Calculated properties

compound & symmetry & system & functional & result & lab value \\
\hline
VNiSi & P3m1 & Sn substituting for Si (next to 4 Ni and 6 V), 1 in 12 & N12 & density of electronic states g(E) within roughly 0.4 eV on either side of the Fermi level 0.819 states/eV per atom; spin polarization near the Fermi level 0.09 %; cell spin magnetic moment 2.804 Bohr magnetons; maximum local spin moment 0.387 Bohr magnetons & - \\
monoclinic CdZnSe2 & C2, no. 5 & Cl at the Se position (Cl_{Se}) (next to 1 Cd and 3 Zn), 1 in 18 & r²SCAN & substitution energy E_sub 0.92 eV & - \\
rhombohedral Sn2Te2Se & R-3m, no. 166 & - & rVV10 & incompressibility 38 GPa & - \\
(10-10) layered LiMoO2 surface & R-3m, no. 166 & 4.0 Å film & GGA-PBEsol & surface energy per unit area 1.89 J/m² & - \\
monoclinic AgGeSeS2 & C2/m, no. 12 & atomically thin sheet, 1 layer & r2SCAN+D3(BJ) & mean nearest-neighbor separation 2.307 Å; thickness excluding van der Waals radii 8.269 Å; unit-cell edge length a 3.514 Å; lattice constant b 13.18 Å & - \\
(11-20) rhombohedral Sc2SeS surface & R3m, no. 160 & 7.3 Å film & mTASK & work function 2.31 eV & - \\
cubic Mn2Co21B6 & Fm-3m, no. 225 & Zn at the Co position (Zn_{Co}) (3-fold site), 1 in 21 & HSE & maximum local spin moment 4.016 Bohr magnetons & - \\
hexagonal MgYbGa4 & P-6m2, no. 187 & - & GGA-PBEsol & density of electronic states g(E) within roughly 0.2 eV on either side of the Fermi level 0.371 states/eV per atom; shear modulus (VRH average) 37.97 GPa; VRH Young's modulus 95.27 GPa; elastic modulus C11 118.6 GPa; elastic modulus C12 62.47 GPa; elastic modulus C13 32.72 GPa & - \\
(11-20) hexagonal Co2AgAl surface & P-6m2, no. 187 & 4.0 Å film & r²SCAN & net magnetization 0.90 Bohr magnetons per atom & - \\
hexagonal Ta4GaC3 & P63/mmc, no. 194 & N at the C position (N_{C}) (site 1 of 2), 5.56% N & GGA-PBEsol & density of electronic states g(E) within roughly 0.4 eV on either side of the Fermi level 0.305 states/eV per atom & - \\
MgSiO3 post-perovskite & Cmcm & Ag substituting for Si, 1 in 6 & HSE & calculated largest energy gap near the Fermi level 4.125 eV; calculated E_gap (HOMO-LUMO) 0.000 eV & undoped MgSiO3 (enstatite, Pbca): band gap 8.8 eV (300 K, normal-incidence specular reflectance) \\
LaBiTe & P4/nmm & P substituting for Te, 1 in 8 & r²SCAN & unit-cell edge length a 4.495 Å; c 9.634 Å; mean dopant-site bond length (CN = 5) 3.116 Å; relative change in volume per atom -1.780 % & - \\